With collision-limit rate theory on CCSD(T)//ωB97X-D3(BJ), we obtain for the vapor-phase protolysis SnCl2 + CH3CH(CH3)OH -> Sn(CH3CH(CH3)O)Cl + HCl (remark: the same calculation in ωB97M-V missed its lab check on rates; no saddle was found, and the real rate may be far lower) a log10 k∞ at 100 °C (upper limit, k∞ in cm³ molecule⁻¹ s⁻¹) of -16.4, a log10 k∞ at 200 °C (upper limit, k∞ in cm³ molecule⁻¹ s⁻¹) of -15.3, a log10 k∞ at 300 °C (upper limit, k∞ in cm³ molecule⁻¹ s⁻¹) of -14.5 and a log10 k∞ at 400 °C (upper limit, k∞ in cm³ molecule⁻¹ s⁻¹) of -14.0.